## HfNbCN (R3m), cell parameters taken from TiNbCN
rSCAN results
DOS within ~0.2 eV of EF: 0.285 states/eV per atom
avg. Fermi velocity vF: 7.445 10⁵ m/s

## NbMoSe4, atomically thin sheet, strained +0.75% along both in-plane axes
PBE results
DOS within ~0.2 eV of EF: 0.610 states/eV per atom
elastic strain energy: 1.098 meV atom⁻¹
mean in-plane 2D stress (positive = tensile): 0.848 N/m

## TiBi2AlO6 (R3)
r2SCAN results
DOS within ~0.2 eV of EF: 0.310 states/eV per atom

## LiMg2Hg (Fm-3m)
rSCAN results
DOS within ~0.2 eV of EF: 0.241 states/eV per atom
avg. Fermi velocity vF: 11.62 10⁵ m/s

## Bi2InSbTe6 (R3m)
r²SCAN+rVV10 results
remark: doubtful
DOS within ~0.2 eV of EF: 0.037 states/eV per atom

## Ti6NiZn (Pm-3)
PBEsol results
DOS within ~0.2 eV of EF: 1.293 states/eV per atom

## α-SnO (P4/nmm), -2% biaxial strain in the (001) plane
LDA results
DOS within ~0.2 eV of EF: 0.087 states/eV per atom
elastic strain energy: 8.468 meV atom⁻¹
average in-plane stress (tensile positive): -4.006 GPa

## Sr2CuO3 (Immm), +0.5% biaxial strain in the (001) plane
PBEsol results
DOS within ~0.2 eV of EF: 0.116 states/eV per atom
elastic strain energy: 0.322 meV atom⁻¹
average in-plane stress (tensile positive): 0.923 GPa

## ordered Hf0.5Ti0.5Si2 (Amm2), +2% strain applied along the [001] axis
PBEsol results
DOS within ~0.2 eV of EF: 0.225 states/eV per atom
elastic strain energy: 3.004 meV atom⁻¹
stress along the uniaxial loading direction (positive for tension): 3.092 GPa

## LaTi2BiO6 (R32)
revTPSS results
DOS within ~0.2 eV of EF: 0.395 states/eV per atom

## LaFe3Sn2 (P6/mmm), -0.8% (0001) biaxial strain
PBE results
DOS within ~0.2 eV of EF: 0.991 states/eV per atom
spin polarization P close to the Fermi level: -19.95 %
largest single-site spin moment (m_max): 2.301 μB
elastic strain energy: 1.716 meV atom⁻¹
average in-plane stress (tensile positive): -1.482 GPa

## SrPbP (P-6m2)
PBEsol+D3(BJ) results
DOS within ~0.2 eV of EF: 0.336 states/eV per atom
avg. Fermi velocity vF: 6.559 10⁵ m/s

## ordered Ti0.5Hf0.5GeSi (C2)
optB88-vdW results
DOS within ~0.2 eV of EF: 0.357 states/eV per atom

## SiIn (I-4m2)
MS2 results
DOS within ~0.2 eV of EF: 0.438 states/eV per atom
avg. Fermi velocity vF: 10.57 10⁵ m/s

## Nb4WCN4 (P3m1)
r2SCAN results
DOS within ~0.2 eV of EF: 0.207 states/eV per atom

## WGeSi (Cm), +3% uniaxial strain along [010]
PBEsol results
DOS within ~0.2 eV of EF: 0.158 states/eV per atom
elastic strain energy: 15.75 meV atom⁻¹
stress along the uniaxial loading direction (positive for tension): 11.64 GPa

## rock-salt YSb (Fm-3m)
PBE results
DOS within ~0.2 eV of EF: 0.143 states/eV per atom
G_VRH: 35.21 GPa
polycrystalline Young's modulus (Hill): 88.77 GPa
second-order elastic constant C11: 148.6 GPa
second-order elastic constant C12: 18.42 GPa
second-order elastic constant C44: 22.73 GPa

## PbSi4Ge5 (I-4m2), +1% biaxial strain in the (001) plane
revTPSS results
DOS within ~0.2 eV of EF: 0.051 states/eV per atom

## Ca2CuSbO4 (P4/mmm)
PBEsol results
DOS within ~0.2 eV of EF: 0.220 states/eV per atom

## PdAuAl4 (R-3m), under 10 GPa
r2SCAN results
DOS within ~0.2 eV of EF: 0.316 states/eV per atom

## SnSeTe (P3m1)
LDA results
DOS within ~0.2 eV of EF: 0.500 states/eV per atom
avg. Fermi velocity vF: 8.004 10⁵ m/s

## TiPtS2Se2 (P-3m1), cell parameters taken from SnPtS2Se2
PBE+D3(BJ) results
remark: doubtful
DOS within ~0.2 eV of EF: 0.215 states/eV per atom

## Be5Sc (P6/mmm)
PW91 results
DOS within ~0.2 eV of EF: 0.259 states/eV per atom

## FeCo2Ni (P3m1)
LDA results
DOS within ~0.2 eV of EF: 0.974 states/eV per atom
avg. Fermi velocity vF: 2.939 10⁵ m/s
spin polarization P close to the Fermi level: -49.63 %
largest single-site spin moment (m_max): 2.306 μB